Crystal & System & Method & Remark & gas-phase electronic energy component of the Gibbs free energy of activation at 25 °C [kJ mol⁻¹] & Continuum solvation contribution to ΔG‡ at 25 °C [kJ mol⁻¹] & ΔZPE‡ at 25 °C [kJ mol⁻¹] & ΔH‡_thermal (25 °C, excl. ZPE) [kJ mol⁻¹] & Entropic contribution (−TΔS‡) to the Gibbs free energy of activation at 25 °C [kJ mol⁻¹] \\
\hline
the aqueous cleavage of the W-O bond of WO2(OH)-OWO2OH (a cluster model of WO3) by water & no further explicit waters, etchant at 1 mol/L, hydrolysis & ωB97M-V/SMD//B3LYP-D4 & this method missed its lab check; the metal has fewer neighbors than in many solids, so may react far more easily than its film; the metal may hold too few waters; ωB97M-V's barriers on metals are below measured ones; forms with a further bridge, which can be much lower, were left out & -4.6 & 33.2 & -5.2 & -2.3 & 4.4 \\
O–O-preserving pathway for Hf–N cleavage by H$_{2}$O$_{2}$(aq) in a HfF$_{3}$-NH$_{2}$ cluster representing the oxidized surface of hafnium nitride & 3 extra explicit H2O, [etchant] = 1 M, incoming ligand coordinates to the metal first & ωB97M-V/SMD//B3LYP-D4 & this method missed its lab check; the metal has fewer neighbors than in many solids, so may react far more easily than its film; the metal may hold too few waters; ωB97M-V's barriers on metals are below measured ones & 23.9 & 13.1 & 1.6 & -2.1 & 5.7 \\
aqueous oxidation of the Ge-Ge bond of Ge(OGeH3)(GeH3)2-GeH3 (a cluster model of germanium under its native oxide) by H2O2 & 3 additional explicit water molecules, 1 M etchant, single-step oxidation & ωB97M-V/SMD//B3LYP-D4 & this method missed its lab check; ωB97M-V's barriers for Ge and SiGe are far above those from measured etch rates & 55.7 & 37.5 & 0.0 & 0.3 & 55.0 \\
wet-etch step in which aqueous NH$_{2}$O⁻ breaks the Si-Ge bond of the SiGe cluster model Si(OH)$_{3}$-GeH$_{3}$ & microsolvated by 3 extra waters, 1 mol/L etchant, associative route & ωB97M-V/SMD//B3LYP-D4 & this method missed its lab check; ωB97M-V's barriers for Ge and SiGe are far above those from measured etch rates & 34.8 & 0.3 & 1.0 & -4.3 & 9.8 \\
the aqueous cleavage of the Si-N bond of Si(NH2)3-NH2 (a cluster model of silicon nitride) by acid hydrolysis with H3O⁺ & 1 further explicit water, etchant at 1 mol/L, associative path & ωB97M-V/SMD//B3LYP-D4 & this method missed its lab check; with so few waters the barrier may be far off; ωB97M-V's Si-N barriers are far below those from measured etch rates & 21.0 & 30.5 & -12.6 & 3.5 & -9.8 \\
F⁻-induced Si–C bond scission in Si(CH$_{3}$)(OH)$_{2}$–CH$_{3}$ (low-k SiCOH cluster model) in aqueous solution & microsolvated by 3 extra waters, 1 mol/L etchant, associative route & ωB97M-V/SMD//B3LYP-D4 & this method missed its lab check & 11.1 & 95.7 & 2.2 & -3.4 & 61.1 \\
breaking of the Si-Si bond by OH⁻ in aqueous solution (silicon below its native oxide modeled as the cluster Si(OSiH$_{3}$)(SiH$_{3}$)$_{2}$-SiH$_{3}$) & microsolvated by 3 extra waters, 1 mol/L etchant, associative route & ωB97M-V/SMD//B3LYP-D4 & this method missed its lab check & -90.2 & 56.7 & 5.2 & -3.5 & 62.3 \\
Si–N bond cleavage in Si(NHSiH$_{3}$)(OH)$_{2}$-NHSiH$_{3}$ (a silicon nitride cluster model) by HF$_{2}$⁻ with NH$_{4}$⁺ in aqueous solution & with 3 extra water molecules treated explicitly, 1 mol L⁻¹ preassembled etchant, via an associative pathway & ωB97M-V/SMD//B3LYP-D4 & this method missed its lab check; ωB97M-V's Si-N barriers are far below those from measured etch rates & -24.8 & 3.6 & 11.5 & -3.6 & 62.2 \\
H$_{3}$O⁺-assisted hydrolysis of Ge(OGeH$_{3}$)(OH)$_{2}$–OGeH$_{3}$ (a cluster mimicking GeO$_{2}$) at the Ge–O bond in water & microsolvated by 3 extra waters, 1 mol/L etchant, associative route & ωB97M-V/SMD//B3LYP-D4 & this method missed its lab check; probably too high, as the hydronium must stay beside the bond & -87.6 & 55.4 & 15.3 & -7.8 & 72.1 \\
Si-H bond of Si(SiH$_{3}$)$_{2}$(OH)-H, a cluster model of Si, cleaved in water by F⁻ with NH$_{4}$⁺ & with 3 extra water molecules treated explicitly, 1 mol L⁻¹ preassembled etchant, via an associative pathway & ωB97M-V/SMD//B3LYP-D4 & this method missed its lab check & -38.6 & 58.8 & -4.8 & -1.1 & 56.7 \\
SiH$_{2}$(GeH$_{3}$)-GeH$_{3}$ + Br$_{2}$ reaction in water (Si–Ge bond oxidation, cluster model of SiGe) & 3 additional explicit water molecules, 1 M etchant, single-step oxidation & ωB97M-V/SMD//B3LYP-D4 & this method missed its lab check; ωB97M-V's barriers for Ge and SiGe are far above those from measured etch rates & 64.9 & -11.4 & 2.4 & 3.7 & 46.0 \\
aqueous cleavage of the Si-O bond of Si(OH)3-OGe(OH)3 (a cluster model of SiGe's oxide) by OH⁻ with N(CH3)4⁺ & with 3 extra water molecules treated explicitly, 1 mol L⁻¹ preassembled etchant, via an associative pathway & ωB97M-V/SMD//B3LYP-D4 & this method missed its lab check & 41.5 & 9.9 & -8.5 & -0.7 & 1.7 \\